{"formula": "Ni2SnTe", "sg": "P-6m2", "xc": "r2SCAN", "CIE L*": 74, "a*": 3, "CIE b*": 1, "chroma C*": 3}
{"formula": "Au6Zn2Sn", "sg": "C2/m, no. 12", "xc": "r2SCAN", "formation energy [eV atom⁻¹]": -0.08}
{"formula": "PtAg5Au4", "sg": "P4/mmm, no. 123", "xc": "r2SCAN", "electronic DOS at the Fermi energy [per eV per atom]": 0.28}
{"formula": "TiV3O8", "sg": "Cc, no. 9", "xc": "r2SCAN+U shifted to the HSE06 gap", "calculated absorption onset relative to the band gap [eV]": 0.45, "optical absorption edge at 10 μm⁻¹ (direct transitions only) [eV]": 2.43, "optical absorption coefficient for vertical transitions at a wavelength of 589 nm [per μm]": 0.00, "ideal solar cell efficiency for a 0.5 μm thick absorber with direct absorption only [%]": 12.3}
{"formula": "Au2Bi2Sb", "sg": "R-3m, no. 166", "xc": "r2SCAN+rVV10", "average Bader volume of Au [Å3]": 24.4, "average Bader volume of Bi [Å3]": 28.2, "average Bader volume of Sb [Å3]": 22.6}
{"formula": "Na5NdW4O16", "sg": "I41/a, no. 88", "xc": "r2SCAN", "average Bader volume of Na [Å3]": 9.0, "average Bader volume of Nd [Å3]": 15.6, "average Bader volume of W [Å3]": 10.8, "average Bader volume of O [Å3]": 17.0}
{"formula": "Rb3TiF8", "sg": "Cmcm, no. 63", "xc": "r2SCAN", "formation energy [eV atom⁻¹]": -3.13}
{"formula": "Sr2LaInSe5", "sg": "Cmc21, no. 36", "xc": "r2SCAN+rVV10 shifted to the HSE06 gap", "static refractive index n(0)": 2.52, "high-frequency dielectric constant": 6.37, "real refractive index (589 nm)": 2.79, "long-wavelength birefringence": 0.091, "Δn(589 nm)": 0.131, "optical absorption edge at 1 μm⁻¹ (direct transitions only) [eV]": 2.25}
{"formula": "Rb3Mn2Cl2F5", "sg": "I4/mmm, no. 139", "xc": "r2SCAN+U", "conduction-band effective mass parallel to the ab plane [m_e]": 0.51, "electron effective mass along c [m_e]": 0.44}
{"formula": "silicon(IV) fluoride", "sg": "I-43m, no. 217", "xc": "r2SCAN+rVV10", "B/G": 2.17, "P-wave velocity VP [km s⁻¹]": 2.86, "shear-wave speed cs [km s⁻¹]": 1.53, "Debye sound velocity vD [km s⁻¹]": 1.71, "TD [K]": 209, "minimum lattice thermal conductivity [W m⁻¹ K⁻¹]": 0.56}
{"formula": "Ba2AgZn2", "sg": "C2/m, no. 12", "xc": "r2SCAN", "average Bader volume of Ba [Å3]": 32.4, "average Bader volume of Ag [Å3]": 31.6, "average Bader volume of Zn [Å3]": 30.9}
{"formula": "ordered Na2Se0.5S0.5", "sg": "P4/mmm, no. 123", "xc": "r2SCAN with spin–orbit coupling", "r2SCAN-calculated gap including spin-orbit effects [eV]": 2.73}
{"formula": "C7H6N2O2S", "sg": "Pna21, no. 33", "xc": "r2SCAN+rVV10", "calculated minimum direct band gap [eV]": 1.57}
{"formula": "YMgRhSi2", "sg": "C2/m", "xc": "r2SCAN", "plasma frequency ωp [eV]": 3.00, "rms band velocity at the Fermi level [×10⁵ m/s]": 3.83, "ρ·λ [×10⁻¹⁶ Ω m²]": 24.6, "minimum plasma frequency [eV]": 1.83, "largest principal value of ωp [eV]": 3.47, "resistivity × MFP along the best axis [×10⁻¹⁶ Ω m²]": 17.7}
{"formula": "Pt2Te4Cl", "sg": "R-3m, no. 166", "xc": "r2SCAN+rVV10", "n(Cl 3p) per atom summed over filled states": 5.5, "band center ε_3p − EF of occupied Cl states [eV]": -2.66}
{"formula": "TlAgF5", "sg": "Immm, no. 71", "xc": "r2SCAN", "formation energy [eV atom⁻¹]": -1.61}
{"formula": "Cu5Au4Zn2", "sg": "P2/m, no. 10", "xc": "r2SCAN", "N_3d(EF) of Cu in states/(eV·Cu atom)": 0.090, "N_5d(EF) of Au in states/(eV·Au atom)": 0.080, "N_3d(EF) of Zn in states/(eV·Zn atom)": 0.005}
{"formula": "Sr5Si2As6", "sg": "Pbam, no. 55", "xc": "r2SCAN+rVV10", "average Bader volume of Sr [Å3]": 19.6, "average Bader volume of Si [Å3]": 17.0, "average Bader volume of As [Å3]": 36.0}
{"formula": "Cs3Au2Br11", "sg": "P21/c", "xc": "r2SCAN+rVV10", "average Bader volume of Cs [Å3]": 37.5, "average Bader volume of Au [Å3]": 21.8, "average Bader volume of Br [Å3]": 35.8}
{"formula": "Ba3Pt2In9", "sg": "Immm, no. 71", "xc": "r2SCAN", "unscreened intraband plasma energy [eV]": 3.04, "lowest bare plasma energy over all polarisations [eV]": 2.38, "lowest-energy plasmon [eV]": 10.82, "−Re(ε)/Im(ε) at a wavelength of 633 nm": 0.16, "solar absorptance of an opaque sample [%]": 40, "luminous transmittance T_lum for a 10 nm thin film [%]": 24}
{"formula": "C2H6F3NOSi", "sg": "P21/c, no. 14", "xc": "r2SCAN+rVV10", "average Bader volume of N [Å3]": 9.1, "average Bader volume of H [Å3]": 6.0, "average Bader volume of Si [Å3]": 2.6, "average Bader volume of C [Å3]": 9.1, "average Bader volume of O [Å3]": 16.1, "average Bader volume of F [Å3]": 17.0}
{"formula": "Mg2In2Bi", "sg": "P4/mbm", "xc": "r2SCAN+rVV10", "formation energy [eV atom⁻¹]": -0.04}
{"formula": "HgCdO2", "sg": "R-3m", "xc": "GW (G0W0@r2SCAN)", "calculated minimum direct band gap [eV]": 2.03, "QP renormalization factor Z_VBM": 0.74, "Z factor at the conduction band edge": 0.81, "calculated SOC-corrected band gap [eV]": 2.07, "calculated lowest direct bandgap including spin-orbit interaction [eV]": 2.07}
{"formula": "KTaTeO6", "sg": "P-31c, no. 163", "xc": "r2SCAN", "average K Bader charge [e]": 0.90, "average Ta Bader charge [e]": 3.01, "average Te Bader charge [e]": 3.43, "average O Bader charge [e]": -1.22}
{"formula": "CaPd4", "sg": "Imma, no. 74", "xc": "r2SCAN", "CIE L*": 80, "a*": -1, "CIE b*": 3, "chroma C*": 3}
{"formula": "K3TlPu2S6", "sg": "C2/m, no. 12", "xc": "r2SCAN+rVV10", "n(K 3p) per atom summed over filled states": 6.0, "potassium 3p band centre (filled states only, valence band top at zero) [eV]": -13.51, "n(Tl 6s) per atom summed over filled states": 1.9, "thallium 6s band centre (filled states only, valence band top at zero) [eV]": -3.51, "n(Tl 6p) per atom summed over filled states": 1.0, "n(Pu 6d) per atom summed over filled states": 2.4}
{"formula": "Ca3BiTe4", "sg": "I4/mmm, no. 139", "xc": "r2SCAN+rVV10", "remark": "metallic, and in good metals electrons carry most of the heat", "B/G": 2.08, "P-wave velocity VP [km s⁻¹]": 3.70, "shear-wave speed cs [km s⁻¹]": 2.00, "Debye sound velocity vD [km s⁻¹]": 2.24, "TD [K]": 208, "minimum lattice thermal conductivity [W m⁻¹ K⁻¹]": 0.42}
{"formula": "RbTiBr3", "sg": "P-1", "xc": "HSE06", "calculated electronic band gap [eV]": 2.65}
{"formula": "MgTiNi2", "sg": "P4/mmm", "xc": "r2SCAN", "unscreened intraband plasma energy [eV]": 5.32, "lowest-energy plasmon [eV]": 14.02, "solar absorptance of an opaque sample [%]": 44, "luminous transmittance T_lum for a 10 nm thin film [%]": 29, "width of the energy range where the principal components of Re ε differ in sign [eV]": 0.00, "⟨ε2^inter⟩ (800–2500 nm)": 22}
{"formula": "TlAl(BO3)2", "sg": "R-3, no. 148", "xc": "r2SCAN", "O NQCC (absolute value) [MHz]": 5.09, "highest ν_NQR(O) [MHz]": 1.51}
{"formula": "NaGdPd2F8", "sg": "I422, no. 97", "xc": "r2SCAN shifted to the HSE06 gap", "static refractive index n(0)": 1.65, "high-frequency dielectric constant": 2.71, "real refractive index (589 nm)": 1.67, "long-wavelength birefringence": 0.068, "Δn(589 nm)": 0.076, "reciprocal dispersive power": 39}
{"formula": "KCr2O4", "sg": "P2/m, no. 10", "xc": "r2SCAN+U", "unscreened intraband plasma energy [eV]": 1.38, "lowest bare plasma energy over all polarisations [eV]": 0.21, "lowest-energy plasmon [eV]": 1.07, "above-plasmon transparency window width [eV]": 0.00, "solar absorptance of an opaque sample [%]": 85, "luminous transmittance T_lum for a 10 nm thin film [%]": 95}